Simulation summary

When CaWO4 (I41/a) is measured, the linear thermal expansion coefficient is 14.1 10⁻⁶/K (scheelite, polycrystal, 298 to 1123 K, dilatometry).
Q: What does r2SCAN+U give for scheelite calcium tungstate?
A: The average linear thermal expansion coefficient at 300 K from r2SCAN+U in the full quasi-harmonic approximation is 12.6 ×10⁻⁶ K⁻¹ and the absolute ratio of negative- to positive-Grüneisen mode contributions to thermal expansion at 300 K, calculated with r²SCAN+U is 0.00 %.

Task: estimate the r2SCAN+U result for NiPtF6 (R-3).
Answer: average linear thermal expansion coefficient at 300 K from r2SCAN+U in the full quasi-harmonic approximation 17.8 ×10⁻⁶ K⁻¹ and absolute ratio of negative- to positive-Grüneisen mode contributions to thermal expansion at 300 K, calculated with r²SCAN+U 0.00 %